Simulation summary

Au2SrGeO4 (I222, no. 23) was studied in SevenNet-l3i5 (machine-learned potential) (remark: without LO-TO splitting), where its ω_max(Γ) equals 602 1/cm.
Lu2Ge2Te7 (C2/m) was studied in HSE06 hybrid DFT, where its calculated band gap equals 0.0 eV.
Al5Pt (P-3m1, no. 164) was studied in EAM (force field) (remark: doubtful: it relaxed to a cell whose proportions differ from the given one's by over 8%), where its second-order elastic constant C44 equals 33.19 GPa, its ν_VRH equals 0.328, its isotropic aggregate V_P equals 4.966 km s⁻¹, its polycrystalline shear wave velocity equals 2.511 km s⁻¹ and its elastic Debye temperature θ_D equals 333.0 K.
Bi2ZnBa (I4/mmm, no. 139) was studied in vdW-DF2, where its average DOS within approximately ±0.2 eV of the Fermi level equals 0.196 states/eV per atom.
GaAl6BN8 (P3m1) (on the lattice of InAl6BN8) was studied in GGA-PBEsol, where its calculated E_g^dir equals 3.134 eV.
CuPtRhTi (Pmmm, no. 47) (at 1.5 GPa) was studied in HSE06 hybrid DFT, where its average DOS within approximately ±0.2 eV of the Fermi level equals 0.145 states/eV per atom.
Within r2SCAN meta-GGA, MnAuZn6 (P4/mmm) (spins alternating (100) planes) is found to have an average DOS within approximately ±0.4 eV of the Fermi level of 0.362 states/eV per atom and a highest spin moment of any atom of 3.469 μB.
Within GGA-PBEsol, TaCo8 (I4/mmm) (no spin) is found to have an average DOS within approximately ±0.4 eV of the Fermi level of 1.964 states/eV per atom and an energy difference ΔE relative to the calculation started from ferromagnetic (FM) order of 85.42 meV per Co atom.
Within HSE03, corundum-type V2O3 (R-3c) is found to have a highest spin moment of any atom of 1.897 μB. Experimentally, it has an ordered moment of 1.2 μB (for V).
AlInMgTe4 (I-4, no. 82) was studied in DFT-LDA (remark: without LO-TO splitting), where its ω_max(Γ) equals 332 1/cm.
Ca2Cs2PAs (P4mm, no. 99) was studied in r2SCAN meta-GGA, where its V/N equals 36 Å3/atom.
In3CuAg4 (P2/m, no. 10) was studied in PET-OMat-S (machine-learned potential) (remark: without LO-TO splitting), where its ω_max(Γ) equals 167 1/cm.
Within GGA-PBEsol, LaCdPSe (R-3m) (remark: without LO-TO splitting) is found to have an ω_max(Γ) of 247 1/cm.
Within GGA-PBEsol, MoV2Ge2 (P4/mbm, no. 127) (+2% biaxial strain in the (110) plane) is found to have a calculated band gap of 0.0 eV.
Within MS0, Ti4MnAu3 (P4/mmm) (remark: doubtful: it includes the strain energy of another functional's geometry) is found to have a formation energy of -0.6 eV per atom.
RhNiTi4 (P4/mmm, no. 123) (-3% biaxial strain in the (001) plane) was studied in GGA-PBEsol, where its strain-induced change in total energy equals 20.15 meV atom⁻¹ and its mean in-plane stress σ_∥ (positive = tensile) equals -6.711 GPa.
Within GGA-PBEsol, HfZrIr2Co2Tl2 (P-4m2) is found to have a magnetization M of 0.3 μB/atom.
WTi2S2Se4 (P3m1, no. 156) was studied in HSE06+D3(BJ) (remark: doubtful: it includes the strain energy of another functional's geometry), where its formation energy equals -1.0 eV per atom.
Within GGA-PBEsol, HgBe4Te5 (I-4m2, no. 119) is found to have an electron band mass of 0.61 mₑ.
Lu2O3 (Cmcm) (-3% biaxial strain in the (010) plane, other dimensions held) was studied in r2SCAN meta-GGA, where its median of the energy distribution of optical transitions equals 9.830 eV, its strain-induced change in total energy equals 33.98 meV atom⁻¹ and its mean in-plane stress σ_∥ (positive = tensile) equals -14.33 GPa.
Within WC, MnLiAsO (Pmma, no. 51) is found to have a formation energy of -1.1 eV per atom.
AuSr2P (R3m, no. 160) was studied in GGA-PBEsol, where its calculated E_g^dir equals 0.449 eV.
Al4NiPtRu2 (P4mm, no. 99) was studied in WC, where its average DOS within approximately ±0.2 eV of the Fermi level equals 0.438 states/eV per atom.
TaMo2TiS8 (P-6m2, no. 187) (-0.8% uniaxial strain along [1-100]) was studied in HSE06+D3(BJ), where its average DOS within approximately ±0.4 eV of the Fermi level equals 0.192 states/eV per atom.
Within r²SCAN+rVV10, C5H8Te3 (C2/c, no. 15) (at 6 GPa) is found to have a V/N of 11 Å3/atom.
Within HISS, C3H5N3O8 (Cmc21) (at 2 GPa) (remark: doubtful) is found to have an electron band mass of 5.71 mₑ.
HfCrF6 (I4/mmm, no. 139) (at 9 GPa) was studied in SevenNet-0 (machine-learned potential) (remark: doubtful), where its V/N equals 16 Å3/atom.
Within HSE06 hybrid DFT, Hf2NbMo3 (R-3m) (+2% biaxial strain in the (0001) plane, other dimensions held) is found to have an average DOS within approximately ±0.2 eV of the Fermi level of 0.477 states/eV per atom, a strain-induced change in total energy of 20.06 meV atom⁻¹ and a mean in-plane stress σ_∥ (positive = tensile) of 8.446 GPa.
Fe2Co3Pt2Ni (Amm2) was studied in GGA-PBEsol, where its average DOS within approximately ±0.2 eV of the Fermi level equals 0.947 states/eV per atom, its spin polarisation in the vicinity of the Fermi level equals -60.41 % and its highest spin moment of any atom equals 2.697 μB.
Within GGA-PBEsol, ScZrC4 (P6/mmm, no. 191) is found to have a formation energy of 0.5 eV per atom.
CuRh2Ge (Fm-3m, no. 225) was studied in r2SCAN meta-GGA, where its second-order elastic constant C44 equals 93.90 GPa, its ν_VRH equals 0.344, its isotropic aggregate V_P equals 5.505 km s⁻¹, its polycrystalline shear wave velocity equals 2.682 km s⁻¹ and its elastic Debye temperature θ_D equals 381.1 K.
Within rev-vdW-DF2, AgCN (R3m) (-0.5% biaxial strain in the (11-20) plane) is found to have a directionally averaged hole effective mass (harmonic mean) of 1.483 mₑ, a strain-induced change in total energy of 0.664 meV atom⁻¹ and a mean in-plane stress σ_∥ (positive = tensile) of -1.090 GPa.